DFT results

## tetragonal W2CoNi [I4/mmm]
r²SCAN results
DOS near EF (about ±0.4 eV): 0.631 states/eV per atom
spin polarization around the Fermi energy: 25.50 %
largest local magnetic moment (spin contribution): 1.277 μ_B

## cubic Pb3SnO [Pm-3m]
DFT-LDA results
DOS near EF (about ±0.4 eV): 0.330 states/eV per atom

## tetragonal TaNbFe4Pt2 [P4/mmm], (1+1) SL
MGGAC results
DOS near EF (about ±0.4 eV): 0.558 states/eV per atom
spin polarization around the Fermi energy: -62.51 %
largest local magnetic moment (spin contribution): 2.106 μ_B

## cubic cadmium selenide (CdSe) [Fm-3m]
DFT-LDA results
DOS near EF (about ±0.4 eV): 0.320 states/eV per atom

## orthorhombic MnFe6Pt [Pmm2]
MGGAC results
DOS near EF (about ±0.4 eV): 0.624 states/eV per atom
spin polarization around the Fermi energy: -49.88 %
largest local magnetic moment (spin contribution): 3.350 μ_B

## BaCaHg2Ge2 [P-3m1], 1 + 1 superlattice
DFT-LDA results
DOS near EF (about ±0.4 eV): 0.268 states/eV per atom

## tetragonal Pt2CuIn [I4/mmm]
r²SCAN results
DOS near EF (about ±0.4 eV): 0.272 states/eV per atom

## HfTiPd2Ni2Al2 [Pmn21], 2 + 2 superlattice
r²SCAN results
DOS near EF (about ±0.4 eV): 0.638 states/eV per atom

## orthorhombic AgIn [Pnma]
r²SCAN results
DOS near EF (about ±0.4 eV): 0.304 states/eV per atom

## A15 Mo3Ir
HSE results
DOS near EF (about ±0.4 eV): 0.900 states/eV per atom

## L11 PtCu [R-3m]
WC results
DOS near EF (about ±0.4 eV): 0.531 states/eV per atom

## tetragonal Zr2WAu [P4/mmm]
rev-vdW-DF2 results
DOS near EF (about ±0.4 eV): 0.804 states/eV per atom

## orthorhombic YPtSi2 [Cmcm]
r2SCAN+rVV10 results
DOS near EF (about ±0.4 eV): 0.297 states/eV per atom

## monoclinic Mg2CoRhGa3 [Cm], (1+1) SL
GGA-PBEsol results
DOS near EF (about ±0.4 eV): 0.468 states/eV per atom

## orthorhombic TiMo [Pmma], (2+2) SL
r²SCAN results
DOS near EF (about ±0.4 eV): 1.242 states/eV per atom

## rock salt zirconium carbide
rMS-RPBEl results
DOS near EF (about ±0.4 eV): 0.155 states/eV per atom